DFT results

## Y3NiCu2Al3 [P31m], neutral aluminum vacancy defect (VAl), 27-atom supercell, elemental reference states
DFT-r2SCAN results
E_f: 2.3 eV

## Zr3Ti3Ge2Si [P-62m]
r²SCAN+SOC results
calculated band gap: 0.0 eV

## TiCuAl2 (11-20) [R-3m], 7.1 Å thick film
DFT-r2SCAN results
surface energy: 1.3 J/m2

## ordered In0.2Al0.8N (100) [I-4], 7.1 Å thick film
MGGAC results
conduction band minimum below the vacuum level: 4.9 eV

## ordered Ga0.375Al0.625As [Cm], neutral gallium self-interstitial (Ga_i), 64-atom supercell, elemental reference states
r²SCAN+SOC results
remark: doubtful: it includes the strain energy of another functional's geometry
E_f: 3.2 eV

## Ag5In [R32]
TM results
N(E) within ~0.4 eV of E_F: 0.268 states/eV per atom

## Na2PdH6 (111) [Fm-3m], 12.5 Å thick film
DFT-r2SCAN results
surface energy: 0.2 J/m2

## Ca2PbI6 [P-31m], neutral interstitial oxygen (O_i), 27-atom supercell, elemental reference states
rVV10 results
E_f: -0.7 eV